DFT results

| Compound | Symmetry | System | Theory | Remark | Zero phonon line (electron capture at charge 0) [eV] |
|---|---|---|---|---|---|
| AlGa7As8 | F-43m, No. 216 | point defect Ni_{Ga}, ordered alloy, Wyckoff position 4a, coordinated by 4 As at an average distance of 2.46 Å | r2SCAN with HSE06 band edges | this method missed its lab check on levels | 0.98 |